According to RPBE//rev-vdW-DF2, the reaction Ir(cod)(Cp)* → Ir(cod)* + (Cp)* on Ir(100) (cod: 1,5-cyclooctadiene) (remark: this method puts whole depositions too far uphill) has a surface reaction energy ΔE, each adsorbate in its own cell of -3.29 eV.

At the HSE06-D3(BJ)//r²SCAN+rVV10 level, the reaction N-AlEt2* + NH2 → N-AlEt(NH2)* + Et (ligand's substitution by a radical; following N-H* + AlEt3 → N-AlEt2* + C2H6; the grafted Al is bonded to one N and one NH2 of the surface) on AlN(10-10), with one NH2 on each top Al and one H on each top N (0.93 nm² cell) (remark: not checked against measurements) shows an energy of reaction between isolated reactants and isolated products of -1.55 eV.

According to PBE0-D3(BJ) on r²SCAN+rVV10 geometries, the reaction Ga-O + NH3 → Ga-NH2 + H-O of one molecule with one Ga-O bond in Ga₂O₃ in the amorphous state (scission of a representative 1.88 Å bond, with 4 O around the attacked gallium and 3 Ga around the leaving oxygen, whose other bonds lie 123° and 136° from it) (remark: the same calculation in r2SCAN+rVV10 missed its lab check on reaction energies; a learned potential made the glass; other bonds change too; the search is unsure in glasses with a metal; the attacked bond doesn't fully break) has a reaction energy relative to the gas-phase molecule and the pristine glass (negative = exothermic) of 0.47 eV.

According to optB88-vdW//rev-vdW-DF2, the reaction NH* + O* → OH* + N* on Si/Ti-terminated Ti₅Si₃(0001) (remark: not checked against measurements; the program warned about an electronic state; an adsorbed atom has sunk below the surface) has a surface reaction energy ΔE, each adsorbate in its own cell of -0.30 eV.

At the optB88-vdW//rev-vdW-DF2 level, CH₂CHCH* + O* → CHCHCH* + OH* on Pt(111) (remark: not checked against measurements) shows a surface reaction energy ΔE, each adsorbate in its own cell of 0.23 eV.

According to rev-vdW-DF2, bond scission in CH₃N(CH₃)CH₂CHN(CH₃)CH₃* to give CH₃N(CH₃)CH₂CH* and N(CH₃)₂* on NiSi(010) with a mixed Ni–Si termination (axis convention b < a < c) (remark: not checked against measurements) has a surface reaction energy ΔE, each adsorbate in its own cell of -0.77 eV.

According to r²SCAN+rVV10, the reaction C2H5* + H* → C2H6(g) (recombinative desorption) at two top atoms that face each other across a trough (Ga-C2H5 and N-H) on GaN (101̄0) surface, otherwise clean (in-plane supercell area 1.32 nm²) (remark: not checked against measurements) has a reaction energy with products at infinite separation of 1.11 eV, a reaction energy to the adsorbed products, before desorption of 0.70 eV and a desorption energy E_des (gaseous product) of 0.41 eV.

At the RPBE//rev-vdW-DF2 level, the reaction Al(CH3CH(CH2)CH3)I2* → Al(CH3CH(CH2)CH3)I* + I* on Al/Cu-terminated θ-CuAl2(101) (remark: this method puts whole depositions too far uphill) shows a surface reaction energy ΔE, each adsorbate in its own cell of -0.15 eV.

According to rev-vdW-DF2, the reaction Ni(dmap)2* → Ni(CH3N(CH3)CH2C(CH3)O)(dmap)* + H* on Ni(111) (dmap: 1-dimethylamino-2-propoxide) (remark: this method puts whole depositions too far uphill) has a surface reaction energy ΔE, each adsorbate in its own cell of -0.42 eV.

According to RPBE//r²SCAN+rVV10, the reaction O-AlMe(OiPr)* + O3 → O-Al(OiPr)(CH2-OOOH)* (oxidant's insertion; following O-H* + AlMe2(OiPr) → O-AlMe(OiPr)* + CH4; the grafted Al is bonded to one O and one OH of the surface) on α-Al₂O₃(0001), hydroxylated, 15.3 bridging OH groups/nm² (in-plane supercell area 1.37 nm²) (remark: not checked against measurements; other bonds change too) has a reaction energy with the separated reactants as the zero of energy, to the product of -3.51 eV.

According to r²SCAN+rVV10//rev-vdW-DF2, AlH(CH₃)₂Cl* → AlH(CH₃)Cl* + CH₃* on Al-terminated Ni₂Al₃(101̄1) (remark: this method puts whole depositions too far uphill) has a surface reaction energy ΔE, each adsorbate in its own cell of -0.52 eV.

According to r²SCAN+rVV10//rev-vdW-DF2, the reaction ZrCl₄* → ZrCl₃* + Cl* on Al-terminated D023-ZrAl₃(110) (remark: this method puts whole depositions too far uphill) has a surface reaction energy ΔE, each adsorbate in its own cell of 0.55 eV.